Simulation summary

When Ca on Al's site next to Ca on Al's site in wurtzite AlN in P63mc (charge -1, spin 1/2, about Cs symmetry, nucleus: Al with 4 N at 1.84 to 1.91 Å, 2.99 Å from the atom with the most spin) is calculated with DD-PBE0 on HSE06 geometries, the e²qQ/h of ²⁷Al is -4.03 MHz and the spin density integrated over the atom's Voronoi cell is -0.001 electrons.